## the gas-phase abstraction PtF6 + CH3 → PtF5 + CH3F
PBE0-D3(BJ)//ωB97X-D3(BJ) results
remark: the same calculation in ωB97M-V missed its lab check on transition metals' reaction enthalpies; strong spin-orbit coupling is left out
reaction enthalpy ΔHr (298 K): -254.1 kJ/mol

## otherwise H-terminated Si(110), reaction In(CH3)3(g) → In(CH3)2* + CH3* (dissociative adsorption) at two bonded surface atoms (bare Si and bare Si), 1.25 nm² cell
RPBE//r²SCAN+rVV10 results
remark: not checked against measurements
E_ads of the unreacted molecule (negative = bound): 0.06 eV
energy of reaction, from isolated reactants to product: -2.04 eV

## amorphous SiO2 with 4.1 OH per nm², reaction [C2H3O2]* + Ti(NMe2)4 → NMe2* + [C2H3O2]Ti(NMe2)3 (Ti(NMe2)4 = tetrakis(dimethylamido)titanium) at a full inhibitor layer of acetic acid (bound by AcOH + OH* → C2H3O2* + H2O; 3.4 per nm²), 1.45 nm² cell
optB88-vdW//r²SCAN+rVV10 results
remark: not checked against measurements; one patch of a glass that a learned potential made; the slab has a lower form
E(adsorbed products) − E(separated reactants): -0.51 eV

## hydrogen at the coincidence-lattice interface of molybdenum (110) with the nitrogen-terminated (111) face of TiN, most stable interstitial site, one solute atom per 0.98 nm², matched at 14:13 surface cells, rotated by 0.8°, TiN strained by 0.2% and -2.7%
r2SCAN meta-GGA results
remark: not checked against measurements; an idealized interface, with no sites tried inside the TiN
solute segregation energy, referenced to an interstitial site in bulk Mo (negative values favour segregation): -0.75 eV

## gas-phase reaction Hdmap → CH3N(CH3)CH2CHCH2 + H2O, Hdmap: 1-dimethylamino-2-propanol
ωB97M-V//PBE0-D3(BJ) results
remark: this method missed its lab check on main-group barriers
activation enthalpy ΔH‡ at 298 K, one step: 271.5 kJ/mol

## aqueous ligand substitution [SiF₃(OH)(H₂O)₂] + HF → [SiF₄(H₂O)₂] + H₂O
PBE0-D3(BJ)/SMD//B3LYP-D4 with 12 explicit outer waters results
remark: not checked against measurements, and ωB97M-V/SMD's mean absolute error on binding constants is 1.8 log units
base-10 logarithm of the equilibrium constant at 25 °C: 5.7

## h-BN (space group P63/mmc), Na on B's site
HSE06 hybrid DFT results
remark: a charge may not be stable; the host's gap may be too narrow
E(+/0) - E_VBM: 0.42 eV
E_CBM - E(+/0): 5.09 eV
E(0/-) - E_VBM: 2.66 eV
E_CBM - E(0/-): 2.85 eV
E(-/2-) - E_VBM: 3.43 eV
E_CBM - E(-/2-): 2.09 eV

## hydrogenated amorphous silicon carbon nitride (SiCN:H) with 39 at.% H (model composition Si₃₆N₂₂C₂₈H₅₄), reaction Si-C + CH3OH → Si-OCH3 + H-C of one molecule with one Si-C bond, at one 1.89 Å bond picked as typical, with the attacked Si bonded to 3 N and 1 C, and the leaving C to 2 H and 2 Si at angles of 107°, 110° and 115° to the bond
transition-state theory on r²SCAN+rVV10 results
remark: not checked against measurements; the glass is a bond-switching model; no tunnelling or back reaction
base-10 logarithm of the ZPE-inclusive rate prefactor in s⁻¹ at 25 °C: 13.2
intrinsic rate constant at 400 °C with the molecule in place at the bond (log10 of the value in s⁻¹): -11.7
base-10 logarithm of the per-bond reaction rate in s⁻¹ under equilibrium with the gas phase (p = 1 bar, T = 400 °C): -15.3
base-10 logarithm of the ZPE-inclusive rate prefactor in s⁻¹ at 400 °C: 12.0
intrinsic rate constant at 900 °C with the molecule in place at the bond (log10 of the value in s⁻¹): -1.9
base-10 logarithm of the per-bond reaction rate in s⁻¹ under equilibrium with the gas phase (p = 1 bar, T = 900 °C): -7.0

## bare W(110), C atom (bonded to O and 2 C, and to W of the surface) of intact adsorbed acetone, coverage 0.88 per nm²
r²SCAN ΔSCF on r²SCAN+rVV10 geometries results
remark: not checked against measurements
core-level C 1s binding-energy shift (relative to C bonded to O and 2 C in gaseous acetone, after adding the adsorbate-free surface's work function): -3.70 eV
initial-state part of the C 1s shift (relative to C bonded to O and 2 C in gaseous acetone, after adding the adsorbate-free surface's work function): 0.14 eV
final-state (screening) part of the C 1s shift (relative to C bonded to O and 2 C in gaseous acetone, after adding the adsorbate-free surface's work function): -3.84 eV

## chain-C6 adsorbed on Si-terminated NiSi2(111), chain-C6: a chain of bare carbon atoms
rev-vdW-DF2 results
remark: the surface itself rearranges
net Bader charge of the adsorbate: -5.75 e
work-function difference between the surface with and without the adsorbate, one adsorbate per 1.15 nm²: 0.12 eV
highest harmonic wavenumber of the adsorbate: 1214 cm-1

## layered hexagonal AlN alloyed with In (8.33% of the cation sublattice), flat layers imposed, clamped to the wurtzite phase's (0001) plane at +3% biaxial strain, one quasi-random Al44In4N48 cell
r²SCAN+rVV10 results
volume per cation: 19.72 Å³
c-to-a ratio: 1.348
average in-plane stress (positive = tensile, negative = compressive): -13.5 GPa

## AlH2(EtCp) adsorbed on Al-terminated RuAl(100)
rev-vdW-DF2 results
minimum adsorbate–surface Al–Ru distance: 2.53 angstrom
shortest adsorbate-surface Al-Al bond length: 2.56 angstrom
minimum adsorbate–surface H–Al distance: 1.78 angstrom
longest C-C bond length in the adsorbate: 1.53 angstrom
Al–C bond length in the adsorbate: 2.05 angstrom
Al–H bond length in the adsorbate: 1.75 angstrom